{"compound": "TiLaO2N", "space_group": "I212121", "method": "r²SCANh", "computed band gap [eV]": 2.24}
{"compound": "Li2BaSb2", "space_group": "I4/mmm", "method": "r²SCAN+rVV10", "cell volume per atom [Å³/atom]": 26.8}
{"compound": "HgCuAgGeTe4", "space_group": "I-4", "method": "HSE06 with spin-orbit coupling", "energy gap E_g from HSE06 with spin-orbit interaction [eV]": 0.00, "signed inversion gap at the HSE06 level (positive if normal, negative if inverted) [eV]": 0.02}
{"compound": "Zr3FeBa2F20", "space_group": "P1", "method": "DFT (r2SCAN)", "formation enthalpy [eV/atom]": -3.74}
{"compound": "LiMgSbO4", "space_group": "Imma", "method": "hybrid DFT (HSE06)", "formation enthalpy [eV/atom]": -2.03}
{"compound": "PdCaF4", "space_group": "I4/mcm", "method": "hybrid DFT (HSE06)", "computed smallest direct gap [eV]": 3.43}
{"compound": "Mg2Si", "space_group": "Fm-3m", "system": "interstitial Ag", "method": "r²SCAN, against HSE06's band edges", "donor transition level below the conduction band minimum [eV]": 0.05, "ionization energy of the deepest defect level, measured from the nearer band edge [eV]": 0.05}
{"compound": "LaPt2Al3", "space_group": "P6/mmm", "system": "(20-21) surface", "method": "DFT (r2SCAN)", "surface energy σ [J m-2]": 1.41}
{"compound": "Sc6Te2Se", "space_group": "C2/m", "method": "r²SCAN+rVV10", "elongation of the equilibrium crystal shape": 1.04, "equilibrium morphology flatness": 1.092, "largest {hkl} Wulff area fraction [%]": 37, "area-averaged γ of the equilibrium crystal shape (ECS) [J m-2]": 1.08, "nanoparticle formation energy (size 5 nm) [eV/atom]": -0.827, "sphericity of the equilibrium crystal shape": 0.92}
{"compound": "Ba2P2Se6", "space_group": "P21/c", "method": "r²SCAN for the defects, against the other code's G0W0 band edges", "p-type pinning level above the G0W0 valence band edge [eV]": 0.56, "n-type Fermi-level limit below the G₀W₀ conduction band edge [eV]": 0.60}
{"compound": "Ruddlesden–Popper Zr2Ba3O7", "method": "the study of doping limits (r²SCAN, against HSE06's band edges)", "E_CBM − E_pin for n-type doping [eV]": -0.41, "p-type doping limit relative to the valence band maximum [eV]": 1.01}
{"compound": "Hg5Gd", "space_group": "Cmmm", "method": "DFT (r2SCAN)", "mean E_vac for a set of vacancies [eV]": 0.44}
{"compound": "CaAlB3O7", "space_group": "Cmme", "system": "element: O, face: (2 0 1)", "method": "DFT (r2SCAN)", "formation energy of a surface O vacancy [eV]": 5.99}
{"compound": "AlZn2AgO4", "space_group": "I-42m", "method": "r²SCANh", "cell volume per atom [Å³/atom]": 12.0}
{"compound": "CdPd6V", "space_group": "P4/mmm", "method": "DFT (r2SCAN)", "modulus of elasticity in shear [GPa]": 57, "Young's modulus E [GPa]": 154}
{"compound": "Hf3YN4", "space_group": "C2/m", "system": "neutral missing nitrogen atom", "method": "DFT (r2SCAN)", "change in net spin moment caused by a single vacancy [μ_B]": 0.00}